Calculated properties

At the HSE level, Co on Si's site in diamond cubic Si (space group Fd-3m) (charge -2, spin 3/2, about Td symmetry, nucleus: Si with 4 Si at 2.35 to 2.36 Å, 7.71 Å from the atom with the most spin, mean of 12 alike) (remark: sensitive to the k-mesh; the isotropic part lacks core polarization) shows a smallest-magnitude principal value of the ²⁹Si hyperfine tensor of -1.20 MHz, a median-magnitude eigenvalue of A(²⁹Si) of -1.25 MHz and a silicon-29 hyperfine interaction along the principal axis of strongest coupling of -1.86 MHz.